Simulation summary

Ga on Al's site next to Zr on Al's site in wurtzite AlN (P63mc) (charge +1, atom: Ga with 4 N at 1.93 to 1.97 Å, part of the defect) was studied in r²SCAN ΔSCF (remark: such values missed their lab check, which had only other elements), where its Ga 2p core-level shift with respect to Ga_Al in the 0 charge state equals 0.55 eV, its initial-state Ga 2p binding-energy shift with respect to the Ga_Al defect with charge 0 equals 0.59 eV and its final-state contribution to the Ga 2p core-level shift relative to Ga on the Al site in charge state 0 equals -0.04 eV.
Within RPBE//rev-vdW-DF2, the reaction N2* → 2 N* on Al-terminated D023-ZrAl3(110) is found to have a barrier height from the adsorbed reactant to the transition state of 0.32 eV and a transition-state energy referenced to the vapour-phase reactant of 0.39 eV.
Interstitial Ti in MgAl2O4 spinel (Fd-3m) was studied in r²SCAN with HSE06 band edges (remark: a lower state may be missing; a further charge may be stable), where its upper limit of the stable charge-state range equals 4 e and its lower limit of the stable charge states equals 0.00 e.
Within rev-vdW-DF2, an ordered monolayer of the phosphonic acid C12H11O3P (R-PO(OH)2 → RPO3H* + ½ H2, R = biphenyl-4-yl) on pristine Rh(111) (areal density 4.6 nm⁻², 2-molecule supercell) (remark: this kind of calculation missed its lab check; such changes were mostly too negative) is found to have a coating-induced work function change of -2.17 eV.
Within HSE06, I on the Te site (ITe) in α-MoTe2 (remark: this method missed its lab check on levels) is found to have a PL FWHM (300 K, hole capture, initial charge 0) of 0.24 eV.
The La–vacancy complex (LaAl–VO) in α-Al2O3 (R-3c) (spin magnetic moments of 0 and 1 μB in charge states +2 and +1, respectively, metastable in charge state +2) was studied in DD-r²SCAN (remark: such values missed their lab check), where its E_em for electron capture at q = +2 (vertical, if radiative) equals 3.76 eV, its Franck-Condon photoionization energy for electron release from charge +1 equals 6.79 eV, its vertical PL energy, valence band hole captured by the defect at q = +1 equals 3.36 eV and its E_abs for hole photoemission to the valence band from q = +2 (vertical) equals 6.39 eV.
Within r2SCAN, an In atom (bonded to 6 O; 3.64 Å from the defect) at an O vacancy (charge +2; the missing O was bonded to 4 In; nearest metals In at 2.0 Å, In at 2.6 Å, In at 2.6 Å, In at 2.7 Å and In at 3.6 Å) in amorphous In-Ga-Zn oxide (In:Ga:Zn = 4:1:1) (remark: such values missed their lab check, which had only other elements; a learned potential made the glass; includes a lasting rearrangement of the glass) is found to have a nuclear quadrupole interaction constant C_Q(¹¹⁵In) of 114 MHz and a quadrupole asymmetry parameter η of 0.89.
the reaction SiHN(CH3)2* → SiN(CH3)2* + H* on Si/Ti-terminated Ti5Si3(0001) was studied in harmonic transition-state theory on r²SCAN+rVV10//rev-vdW-DF2 (remark: the same calculation in rev-vdW-DF2 missed its lab check on barriers; run without spin, with rev-vdW-DF2's change with spin added; the program warned about an electronic state; the barrier may be too low, as DFT didn't follow the whole path), where its log10(k_1/s⁻¹), forward step, T = 200 °C equals 5.7, its log10(k_1/s⁻¹), forward step, T = 300 °C equals 7.1, its log10(k_1/s⁻¹), forward step, T = 400 °C equals 8.0 and its lg(k_rev/s⁻¹) at 300 °C, site-normalised, unit coverages equals 1.0.
Within ωB97M-V//ωB97X-D3(BJ), the gas-phase dissociation IrCp(vtms)⁺ → IrCp + SiMe3(vinyl)⁺ (vtms: vinyltrimethylsilane) (remark: not checked against measurements) is found to have a D(0 K) of 6.20 eV.
Within HSE06, O vacancy with 2 added F atoms near the amorphous ZrO2/amorphous SiO2 interface (depth in a-ZrO2 = 1.2 Å, relative to interface 1) (remark: one site in one model; not checked against measurements) is found to have a total binding energy with respect to 2 isolated F atoms (positive = stable), with the charge state held at 0 of 11.79 eV and an E_b relative to 2 free F atoms (positive if bound), E_F at the CBM of a-ZrO2 of 11.79 eV.
Within HSE06 ΔSCF on r²SCAN+rVV10 geometries, an O atom (in CH3O3S; bonded to S; accepting an H bond from O; one of 2 alike) of the adsorbed product of the step OH* + MeSO3H → O3SMe* + H2O on OH-covered β-Ga2O3(010) (terminal hydroxyl density 5.8 nm⁻², bridging hydroxyl density 5.8 nm⁻²) (adsorbed at an areal density of 0.73/nm²) (remark: not checked against measurements; the product may have lower forms) is found to have a ΔBE(O 1s) relative to gas-phase MeSO3H (O bonded to S) of -1.49 eV.
Within PBEsol on HSE06 geometries, the Ta–vacancy complex (TaHf–VO) in HfZrO4 (Pc) (polar orthorhombic phase, Hf and Zr in alternate (001) planes, charge -2, spin 1/2, on the O site with 1 Hf and 2 Zr at a mean 2.11 Å, about C1 symmetry, nucleus: O with 2 Zr at 2.03 to 2.16 Å and 1 Hf at 2.09 Å, 3.61 Å from the atom with the most spin) (remark: the sign means little, as η is near 1) is found to have an eQV_zz/h at the ¹⁷O nucleus of 0.99 MHz.
Within LAK on r²SCAN geometries, an O atom (bonded to 3 In; 3.38 Å from the defect) at an O vacancy (charge +2; the missing O was bonded to 4 In; nearest metals In at 2.1 Å, In at 2.4 Å, In at 2.4 Å, In at 2.7 Å and In at 3.6 Å) in amorphous mixed oxide of indium, gallium and zinc in the atomic proportions 10:1:1 (remark: such values missed their lab check; a learned potential made the glass) is found to have a ¹⁷O QCC (C_Q) of 5.22 MHz.
Within r²SCAN on HSE06 geometries, interstitial Ti in diamond-cubic Ge (Fd-3m) (at the measured lattice, charge +1, spin 3/2, about Td symmetry) is found to have a sum of Ge atomic spin populations of 1.23 electrons and a sum of Ti atomic spin populations of 1.77 electrons.
The reaction S-S + HCl → S-Cl + H-S of one molecule with one S-S bond in amorphous GeS2 (at one 2.06 Å bond picked for a low product, with the attacked S bonded to 1 S and 1 Ge, and the leaving S to 1 S and 1 Ge at an angle of 114° to the bond) was studied in PBE0-D3(BJ) on r²SCAN+rVV10 geometries (remark: barely checked against measurements; a learned potential made the glass; probably about 0.2 eV too low, to judge by coupled cluster on molecules), where its energy of the transition state with respect to the separated reactants (free molecule and glass) equals 1.78 eV and its activation barrier ΔE‡ referenced to the molecule's most stable precursor state at the bond equals 2.25 eV.
Within r2SCAN, a free-standing 1.62 nm thick (10-10) film of NbSi2 (P6222) (23 atomic layers, both faces Si-terminated and cut 0.66 Å above the next Si layer) is found to have a relaxed interlayer distance between layers 1 and 2 from the top of 0.505 Å, a relaxed interlayer distance between layers 2 and 3 from the top of 0.612 Å and a relaxed interlayer distance between layers 3 and 4 from the top of 0.719 Å.
the reaction Al(CH3CH(CH2)CH3)Cl2* → Al(CH3CH(CH2)CH3)Cl* + Cl* on Al/Cu-terminated η2-CuAl(001) (axes b < c < a) was studied in harmonic transition-state theory on rev-vdW-DF2 (remark: this method missed its lab check on barriers), where its log10(k_1/s⁻¹), forward step, T = 200 °C equals 6.9, its log10(k_1/s⁻¹), forward step, T = 300 °C equals 8.0, its log10(k_1/s⁻¹), forward step, T = 400 °C equals 8.8, its lg(k_rev/s⁻¹) at 300 °C, site-normalised, unit coverages equals 9.5 and its log10 of the reactive uptake coefficient per gas-surface collision at T = 300 °C equals 0.0.
Within r²SCAN+rVV10, polar o-Hf0.5Zr0.5O2 with 12.5% of the cations replaced by Gd and 3.12% of the O sites left vacant as compensation (0% biaxial strain relative to the polar phase's (001) plane, lowest-energy orientation for this phase, one Hf14Zr14Gd4O62 SQS cell) (remark: not checked against measurements) is found to have a shortest pseudocubic lattice parameter of 5.087 Å, a b_pc (a_pc ≤ b_pc ≤ c_pc) of 5.138 Å and a longest pseudocubic lattice parameter of 5.267 Å.
Within RPBE//r²SCAN+rVV10, the reaction O-H* + SiH3(NiPr2) → O-SiH3* + HNiPr2 (first ligand exchange) on hydroxylated rutile SnO2(110) with 4.7 terminal and 4.7 bridging OH groups per nm² (1.29 nm² simulation cell) (remark: not checked against measurements; other bonds change too; sensitive to the slab's thickness) is found to have a reaction energy from separated reactants to separated products of -0.50 eV.
An O atom (neighbours Zn at 1.92 Å (which has 4 O), Zn at 1.97 Å (4 O), Ga at 2.03 Å (5 O), In at 2.23 Å (6 O)) in amorphous mixed oxide of indium, gallium and zinc in the atomic proportions 1:3:6 (melt-quench model no. 5, without defects, 1 eV smearing, energy calibration from the experimental ZnO peak position) was studied in r²SCAN with a full core hole (remark: such values missed their lab check; a learned potential made the glass), where its O K-edge absorption threshold (taken at a cross-section of 0.25 Mb) equals 532.31 eV, its spectral centroid E_c of the oxygen K-edge absorption in the range 528 to 548 eV equals 538.62 eV, its X-ray absorption peak energy E_p (O K edge, 1st of 2 peaks) equals 534.5 eV and its O K-edge absorption peak energy (2nd of 2 peaks) equals 538.1 eV.
Within harmonic transition-state theory on r²SCAN+rVV10//rev-vdW-DF2, Ru(CH3CH(CH2)CH3)F4_ads → Ru(CH3C(CH2)CH3)F4_ads + H_ads on Al/Ru-terminated RuAl(110) (remark: the same calculation in rev-vdW-DF2 missed its lab check on barriers; the slab's lower magnetic state isn't used) is found to have a log10(k_1/s⁻¹), forward step, T = 200 °C of 5.1, a log10(k_1/s⁻¹), forward step, T = 300 °C of 6.4, a log10(k_1/s⁻¹), forward step, T = 400 °C of 7.3 and a lg(k_rev/s⁻¹) at 300 °C, site-normalised, unit coverages of -1.1.
Within r2SCAN, the Ti–C complex (Ti_Si–C_i) in 4H-SiC (P63mc) (4H polytype, -2 charge state, Si site with 4 C neighbors at 1.88–1.89 Å and C site with 4 Si neighbors at 1.88–1.90 Å) is found to have a Q_C (Bader, single atom at r = 2.8 Å from the defect centre) of -2.60 e, an avg. Bader charge (3 Si sites, 2.9 Å from defect center) of 2.74 e, a Q_C (Bader, single atom at r = 2.9 Å from the defect centre) of -2.74 e, a Q_C (Bader, single atom at r = 3.1 Å from the defect centre) of -2.74 e, a Q_Si (Bader, single atom at r = 3.6 Å from the defect centre) of 2.71 e and a Q_C (Bader, single atom at r = 3.6 Å from the defect centre) of -2.71 e.
H2O2-mediated Hf–O bond scission in the HfO2 model cluster Hf(OH)3-OHf(OH)3 in water without cleavage of the etchant's O–O bond (3 added explicit waters, c(etchant) = 1 mol/L, via initial addition of the new group to the metal) was studied in B3LYP-D4/C-PCM (remark: this method missed its lab check; the metal has fewer neighbors than in many solids, so may react far more easily than its film; the metal may hold too few waters; ωB97M-V's barriers on metals are below measured ones; forms with a further bridge, which can be much lower, were left out), where its free-energy increase ΔG at 25 °C between the two states identified by ωB97M-V as setting the barrier equals 45.4 kJ mol⁻¹.
Within r²SCAN molecular dynamics, a recoil event initiated on the nitrogen sublattice of Si2N2O (sinoite structure with c < b < a, coordination 3 Si, 200-atom supercell at 0 K, recoil ≈3° away from [-100], 76° from the nearest bond vector, path missing the N atom 3.9 Å ahead by 0.2 Å, one trajectory with a 18.8 eV recoil) is found to have a closest approach between any oxygen atom and any silicon atom in the cell of 1.43 Å and a minimum Si–Si distance reached in the cell of 2.47 Å.
Within r²SCAN+rVV10 with HSE06 band edges, interstitial W in α-MoO3 (Pnma) (remark: a lower state may be missing; an unsure finite-size correction; a charge may not be stable) is found to have a 0–0 transition energy for hole capture starting from charge state +4 of 1.66 eV, a Franck–Condon shift for hole capture at charge +4 of 0.44 eV, an average phonon energy ⟨ħω⟩ for hole trapping at a defect of charge +4 of 75 meV, a Huang–Rhys factor (lower bound) for hole capture in the +4 charge state of 5.8, a classical barrier height E_b for nonradiative h⁺ capture at q = +4 of 0.85 eV and a PL FWHM (300 K, hole capture, initial charge +4) of 0.45 eV.
Within HSE06, the Al–C complex (AlSi–CSi) in β-Si3N4 (total magnetic moment 0 μB for q = -1 and 1 μB for q = -2) (remark: the pair isn't bound at some charges; such energies were too low in their lab check) is found to have a Franck-Condon photoionization energy for electron release from charge -2 of 2.49 eV and a vertical PL energy, valence band hole captured by the defect at q = -2 of 3.28 eV.
The Li–F complex (Li_Ga–F_i) in wurtzite GaN (P63mc) (total magnetic moment 0 μB for q = -1 and 1 μB for q = -2) was studied in HISS (remark: a lower electronic state was found; one vibration describes it poorly; from an extrapolated curve; such barriers missed their lab check, and real ones can be far lower), where its Marcus barrier for conduction-band electron capture by the -1 charge state equals 0.31 eV and its hole capture barrier from Marcus theory (initial charge state -2) equals 0.11 eV.
Pt diffusion by exchange with a vacancy in Pd2Si (P-62m) (Pd-site substitutional–vacancy pair, vacancy also on the Pd site) was studied in RPBE on r²SCAN geometries (remark: not checked against measurements; activation energies built on it missed their lab check), where its E_m along [001] equals 0.96 eV, its upper bound on the migration barrier for three-dimensional diffusion equals 1.16 eV and its energy of the highest solute–vacancy exchange transition state above the lowest-energy solute–vacancy pair equals 0.93 eV.
Within LAK on r²SCAN geometries, a Zn atom (bonded to 4 O; 2.34 Å from the defect) at interstitial H (charge +1; as a hydroxyl; nearest metals Zn at 2.3 Å, Ga at 2.5 Å, Ga at 2.6 Å, In at 2.6 Å and In at 2.9 Å) in amorphous mixed oxide of indium, gallium and zinc in the atomic proportions 2:1:3 (remark: such values missed their lab check; a learned potential made the glass) is found to have a ⁶⁷Zn quadrupolar coupling constant C_Q of 21.9 MHz.
Within HSE06 on r²SCAN geometries, an H atom (neighbours In at 1.85 Å (which has 5 O), In at 1.88 Å (5 O); nearest O at 2.62 and 2.67 Å) at interstitial H (charge -1; as H on metal; nearest metals In at 1.9 Å, In at 1.9 Å, In at 3.1 Å, In at 3.3 Å and Zn at 3.4 Å) in amorphous In-Zn mixed oxide with a molar In-to-Zn ratio of 5:1 (remark: such values missed their lab check, which had only other elements; a learned potential made the glass; usually not the lowest form at this charge) is found to have a ²H quadrupole coupling constant C_Q of 0.068 MHz and a quadrupole asymmetry parameter η of 0.21.
Within optB88-vdW//rev-vdW-DF2, the SiHCl3* → SiCl3* + H* step on ZrSi2(021) with Si termination and axes c < a < b (remark: the same calculation in rev-vdW-DF2 missed its lab check) is found to have a barrier height from the adsorbed reactant to the transition state of 0.20 eV and a transition-state energy referenced to the vapour-phase reactant of -0.26 eV.
Within RPBE on r²SCAN geometries, Pd substituting for Ni in amorphous Ni50Zr50 (average over sites) (remark: not checked against measurements; a learned potential made the glass; only 1 site gave a value; sites were chosen for an easy hop of the host's atom) is found to have a vacancy binding energy, E_b, with a neighbouring Ni vacancy (positive if attractive) of -0.17 eV and an energy barrier for hopping into an adjacent Ni vacancy of 0.39 eV.